DFT results

| Crystal | Space group | System | Theory | Remark | Result | lab value |
|---|---|---|---|---|---|---|
| NiRh2S4 | Fd-3m | (110) surface, ending in RhS2 over NiRhS2 | r²SCAN | - | work function 5.23 eV | - |
| Ru3ErBa4O12(31-1) surface | Cm, monoclinic | a half-occupied layer of O termination above Ba4ErRu3O4, from the bulk band edges | r²SCAN | 4f levels left out | electron affinity 4.47 eV | - |
| Zn(Ta0.25Sb0.75)2O6 | P42/mnm, tetragonal | chemically disordered alloy | r²SCAN | - | mean nearest neighbour distances (Ta–O) 1.99 Å; mean nearest neighbour distances (Sb–O) 1.99 Å | - |
| cadmium diphosphide | I4122, tetragonal | C_P, in the growth regime where the defect forms most readily | r²SCAN with HSE06 band edges | further charges may be stable | formation energy with Fermi level in mid gap 2.63 eV | - |
| iodyl disulfate | P21/c, monoclinic | Cl_O, 4e (0.08, 0.67, 0.68) | r²SCAN+rVV10 with HSE06 band edges | - | zero phonon line (hole capture at charge 0) 2.97 eV; relaxation energy (hole capture at charge 0) 1.05 eV; mean phonon energy (hole capture at charge 0) 52 meV; lower bound on the Huang Rhys factor (hole capture at charge 0) 20.2; classical barrier to nonradiative capture (hole capture at charge 0) 0.87 eV; emission peak if radiative (hole capture at charge 0) 1.92 eV | - |
| Zn4(P2S6)3 | C2/m | S vacancy, site 4i at 0.4 0 0.12, in the growth that favours it most | r²SCAN+rVV10 with HSE06 band edges | further charges may be stable; From another starting structure this defect rearranged the whole cell, so a lower form exists, its energies are upper limits, and its levels may be wrong | formation energy with Fermi level at valence band top (charge 0) 1.14 eV; formation energy with Fermi level at valence band top (charge -1) 3.33 eV; formation energy with Fermi level at valence band top (charge -2) 5.55 eV | - |
| Mg3Sc6O(0001) surface | R-3m, rhombohedral | a half-occupied layer of O termination above 3 Sc | r²SCAN | - | tensile surface stress averaged over directions 0.0 N/m | - |
| α-cobalt | P63/mmc, hexagonal | neutral V_Co, Co-rich | r²SCAN | - | defect formation energy 1.95 eV | Co (P63/mmc): vacancy formation energy = 1.34 eV (positron angular correlation) |